Calculated properties

TlLiCd$_3$O$_4$ [Cm] by HSE06 => mean distance from the Tl site to its 6 nearest neighbours 2.901 Å
Tl$_2$HgTe$_2$ [P2$_1$/m] by PBEsol => mean distance from the Tl site to its 6 nearest neighbours 3.212 Å